{"compound": "triclinic TaNb3Mn8", "space_group": "P1", "method": "DFT-r2SCAN", "elastic constant C24 [GPa]": 0.7, "elastic constant C25 [GPa]": -0.5, "elastic constant C26 [GPa]": -2.2, "elastic constant C34 [GPa]": 0.4, "elastic constant C35 [GPa]": 0.4, "elastic constant C36 [GPa]": -0.5}
{"compound": "monoclinic NbOI2Br", "space_group": "C2", "method": "r2SCAN+rVV10", "elastic constant C11 [GPa]": 20.7, "elastic constant C12 [GPa]": 4.3, "elastic constant C13 [GPa]": 6.4, "elastic constant C22 [GPa]": 74.2, "elastic constant C23 [GPa]": 10.5, "elastic constant C33 [GPa]": 37.9}